crystal  space group  functional  surface moment enhancement Δm of the element with the largest magnetic moment [μB]
MnCo2Ga3  P4/mmm  the study of a magnetic slab (r2SCAN)  0.50